At the hybrid DFT (HSE06) level, RbCuCl<sub>2</sub> (space group P4/nmm, No. 129) shows a theoretical density of 3.456 g/cc, an average nearest-neighbor distance of 2.618 Å, a cell parameter a of 4.770 Å, a lattice parameter c of 9.288 Å and a mean bond length between the Cu site and its 5 nearest neighbours of 2.495 Å.

At the PET-OMat-S (machine-learned potential) level, Ga<sub>2</sub>Al<sub>2</sub>PSb<sub>3</sub> (space group Cm, No. 8) shows a modulus of rigidity (Hill average) of 31.11 GPa, an aggregate Young's modulus Y (VRH) of 77.71 GPa, a VRH Poisson's ratio of 0.249, an empirically estimated Vickers hardness of 4.697 GPa, a polycrystalline longitudinal sound velocity of 4.577 km/s and a polycrystalline transverse sound velocity of 2.646 km/s.

At the DFT (r2SCAN) level, Al4NP2As (space group Pm) shows a min. optical phonon freq. at Γ (imag. as negative) of 93.87 cm-1.

According to hybrid DFT (HSE06), Pb<sub>5</sub>ZnSe<sub>6</sub> (space group C2/m, No. 12) has a ΔH<sub>f</sub> of -0.57 eV/atom.